DFT results

| Formula | System | Functional | Remark | Surface-normal component of the infrared intensity per cell [km/mol] |
|---|---|---|---|---|
| alpha-cristobalite SiO2 (101) surface carrying 4.9 × 10¹⁴ single silanols/cm² | band of the symmetric Si-O stretch of O bonded to two Si (mixed with the symmetric Si-O stretch of O bonded to C and Si; skeletal bend at Si bonded to four O; one mode per cell) at the reacting site after the step O-H* + Si(nPr)(OMe)3 → O-Si(OMe)3* + C3H8, 1.6 nm² cell | r2SCAN+rVV10 | not checked against measurements; the product may have lower forms | 4.5 |